Simulation summary

When an O atom (bonded to 1 Ga and 2 Zn; 2.69 Å from the defect) at an O vacancy holding one H (charge +1; as H on metal; the missing O was bonded to 2 In and 1 Ga; nearest metals Ga at 1.9 Å, In at 2.4 Å, In at 2.9 Å, Zn at 3.3 Å and Zn at 4.0 Å) in amorphous InGaZnO4 of low density (4.75 g/cm³) is calculated with HSE06 on r2SCAN geometries (remark: such values missed their lab check; a learned potential made the glass), the quadrupole coupling C_Q of ¹⁷O is -4.30 MHz.